DFT results

Formula & Symmetry & Case & Functional & Density of states within about 0.4 eV of the Fermi level [states/eV per atom] \\
\hline
Ge$_2$C & I$\bar{4}$m2, No. 119 & N dopant on a C site, doped with 25% nitrogen & DFT (r2SCAN) & 0.155 \\